Computed values

Within r2SCAN, Co<sub>7</sub>Ru [Fm-3m] is found to have a Co 3d electron count per atom (filled states) of 7.7, a DOS-weighted average of E − E<sub>F</sub> over occupied Co 3d states of -2.84 eV, a Ru 4d electron count per atom (filled states) of 7.5 and a DOS-weighted average of E − E<sub>F</sub> over occupied Ru 4d states of -3.08 eV.

C<sub>14</sub>H<sub>14</sub>MnN<sub>10</sub> [P2<sub>1</sub>/c] was studied in r2SCAN+rVV10, where its Mn 3d electron count per atom (filled states) equals 5.2, its occupied Mn 3d band center relative to the valence band maximum equals -2.01 eV, its C 2p electron count per atom (filled states) equals 2.6, its occupied C 2p band center relative to the valence band maximum equals -6.03 eV, its N 2p electron count per atom (filled states) equals 3.2 and its occupied N 2p band center relative to the valence band maximum equals -5.31 eV.

Within r2SCAN+U, cobaltous fluoride (CoF<sub>2</sub>) [Pa-3] is found to have a Co 3d electron count per atom (filled states) of 7.1, an occupied Co 3d band center relative to the valence band maximum of -2.12 eV, a F 2p electron count per atom (filled states) of 5.7 and an occupied F 2p band center relative to the valence band maximum of -3.98 eV.

Within r2SCAN, Co<sub>2</sub>Rh [C2/m] is found to have a Co 3d electron count per atom (filled states) of 7.7, a DOS-weighted average of E − E<sub>F</sub> over occupied Co 3d states of -3.15 eV, a Rh 4d electron count per atom (filled states) of 8.3 and a DOS-weighted average of E − E<sub>F</sub> over occupied Rh 4d states of -2.95 eV.